Computed values

r2SCAN + T-matrix and Boltzmann transport predicts that a Nb substitutional on Ga in hexagonal GaN (defect charge +2, concentration 1e20 cm⁻³, carrier-phonon scattering not included) (remark: this method missed its lab check on dopants that give free carriers; the defect's scattering is probably a little low) has a mean phonon-defect scattering rate from the force-constant change alone (1 THz) of 0.050 ns⁻¹, a mean phonon-defect scattering rate from the force-constant change alone (1.5 THz) of 0.25 ns⁻¹, a mean phonon-defect scattering rate from the force-constant change alone (2 THz) of 0.79 ns⁻¹, a mean phonon-defect scattering rate from the force-constant change alone (3 THz) of 3.7 ns⁻¹, a mean phonon-defect scattering rate from the force-constant change alone (4 THz) of 13 ns⁻¹ and a mean phonon-defect scattering rate from the force-constant change alone (6 THz) of 31 ns⁻¹.

HSE06 (partly with r2SCAN force constants) + T-matrix and Boltzmann transport gives Cl at a substitutional site in C [Fd3̄m] (defect density 1e20 cm-3, -1 charge state, 2 unpaired spins, electron-phonon scattering not included) (remark: the same calculation in r2SCAN missed its lab check on dopants that give free carriers; leaves out scattering by the defect's spin or reorientation; from a small supercell, whose images affect the defect strongly) a mean phonon-defect scattering rate from the force-constant change alone (4 THz) of 0.43 ns⁻¹, a mean phonon-defect scattering rate from the force-constant change alone (6 THz) of 2.5 ns⁻¹, a mean phonon-defect scattering rate from the force-constant change alone (8 THz) of 10 ns⁻¹, a mean phonon-defect scattering rate from the force-constant change alone (12 THz) of 150 ns⁻¹, a mean phonon-defect scattering rate from the force-constant change alone (16 THz) of 190 ns⁻¹ and a mean phonon-defect scattering rate from the force-constant change alone (24 THz) of 140 ns⁻¹.

HSE06 (partly with r2SCAN force constants) + T-matrix and Boltzmann transport predicts that an Al substitutional on Si in 4H-SiC [P6₃mc] (4H, hex. Si site, net charge -1, 1E+20 defects/cc, excl. free-carrier scattering) (remark: the same calculation in r2SCAN missed its lab check on dopants that give free carriers; the defect's scattering is probably a little low) has a mean phonon-defect scattering rate from the force-constant change alone (2 THz) of 0.012 ns⁻¹, a mean phonon-defect scattering rate from the force-constant change alone (3 THz) of 0.060 ns⁻¹, a mean phonon-defect scattering rate from the force-constant change alone (4 THz) of 0.20 ns⁻¹, a mean phonon-defect scattering rate from the force-constant change alone (6 THz) of 1.7 ns⁻¹, a mean phonon-defect scattering rate from the force-constant change alone (8 THz) of 16 ns⁻¹ and a mean phonon-defect scattering rate from the force-constant change alone (12 THz) of 24 ns⁻¹.

PBEsol (partly with r2SCAN force constants) + T-matrix and Boltzmann transport predicts that a Ta substitutional on Ga in beta-Ga₂O₃ (Ga_oct site, charge state +2, n_def = 1 × 10²⁰ cm⁻³, scattering by free carriers not included) (remark: the same calculation in r2SCAN missed its lab check on dopants that give free carriers; the defect's scattering is probably a little low) has a mean phonon-defect scattering rate from the force-constant change alone (1.5 THz) of 3.6 ns⁻¹, a mean phonon-defect scattering rate from the force-constant change alone (2 THz) of 20 ns⁻¹, a mean phonon-defect scattering rate from the force-constant change alone (3 THz) of 120 ns⁻¹, a mean phonon-defect scattering rate from the force-constant change alone (4 THz) of 86 ns⁻¹ and a mean phonon-defect scattering rate from the force-constant change alone (6 THz) of 75 ns⁻¹.

HSE06 (partly with r2SCAN force constants) + T-matrix and Boltzmann transport gives an As substitutional on N in β-Si₃N₄ (N Wyckoff site 6h, neutral charge state, As displaced from the site on relaxation, defect density 1 × 10²⁰ cm⁻³) (remark: the same calculation in r2SCAN missed its lab check; this method makes the pure crystal's conductivity far too high) a mean phonon-defect scattering rate from the force-constant change alone (2 THz) of 0.46 ns⁻¹, a mean phonon-defect scattering rate from the force-constant change alone (3 THz) of 6.6 ns⁻¹, a mean phonon-defect scattering rate from the force-constant change alone (4 THz) of 12 ns⁻¹, a mean phonon-defect scattering rate from the force-constant change alone (6 THz) of 110 ns⁻¹, a mean phonon-defect scattering rate from the force-constant change alone (8 THz) of 130 ns⁻¹ and a mean phonon-defect scattering rate from the force-constant change alone (12 THz) of 110 ns⁻¹.

PBEsol (partly with r2SCAN force constants) + T-matrix and Boltzmann transport predicts that Cl on O's site in MgO [Fm-3m] (charge +1, no free-carrier scattering, 1e20 defects/cm³) (remark: the same calculation in r2SCAN missed its lab check on dopants that give free carriers; the defect's scattering is probably a little low) has a mean phonon-defect scattering rate from the force-constant change alone (2 THz) of 0.11 ns⁻¹, a mean phonon-defect scattering rate from the force-constant change alone (3 THz) of 0.73 ns⁻¹, a mean phonon-defect scattering rate from the force-constant change alone (4 THz) of 3.0 ns⁻¹, a mean phonon-defect scattering rate from the force-constant change alone (6 THz) of 31 ns⁻¹, a mean phonon-defect scattering rate from the force-constant change alone (8 THz) of 160 ns⁻¹ and a mean phonon-defect scattering rate from the force-constant change alone (12 THz) of 200 ns⁻¹.